Calculations on the reaction RuCp2* → Ru(cyclo[CCHCHCHCH])(Cp)* + H* on Ru(10-11) with rev-vdW-DF2 (remark: this method missed its lab check) yield an activation barrier from the adsorbed reactant of 0.38 eV and an energy of the transition state relative to the gas-phase reactant of -0.96 eV. Calculations on MoH* + * → Mo* + H* on Mo(321), with * a surface site with optB88-vdW//rev-vdW-DF2 (remark: the same calculation in rev-vdW-DF2 missed its lab check) yield an activation barrier from the adsorbed reactant of 0.12 eV.